Computed values

Q: What does rVV10 give for NaLi₂CuTiSe₄ [P4̄2m]?
A: The conduction-band effective mass is 1.14 m₀.

Task: estimate the optB88-vdW result for InGaS₂ [R3m].
Answer: lowest q = 0 optical phonon frequency ν_opt (minus sign if imaginary) 51.23 1/cm

Task: estimate the GFN1-xTB (tight binding) result for SnSi4C5 [I-4m2] (+3% biaxial strain in the (100) plane, other dimensions held).
Answer: harmonic mean of the directional hole effective masses 0.807 m₀, elastic strain energy 29.74 meV/atom and avg. in-plane stress (+ = tension) 12.74 GPa

Task: estimate the DFT (PBEsol) result for Cs₂Ge₂Br₃I₃ [Cm] (-3.6% biaxial (001) strain at constant perpendicular cell length).
Answer: avg. in-plane stress (+ = tension) -1.965 GPa

Q: What does DFT (PBE) give for Mn₂Co₂N [Cmmm]?
A: The total magnetic moment per atom is 1.40 μ_B/atom.

Task: estimate the HSE06@PBE result for Lu₂InGaO₆ [P6̄m2].
Answer: calculated direct gap Eg,dir 4.050 eV

Task: estimate the PET-OMAD-S+D3(BJ) (machine-learned potential) result for Al₂SeS [P6̄m2] (remark: without LO-TO splitting).
Answer: highest-frequency Γ mode without LO–TO splitting 469 1/cm

Q: What does DFT (PBE) give for Os₄GeSi₃ [R3]?
A: The atomic volume is 14.1 Å3/atom.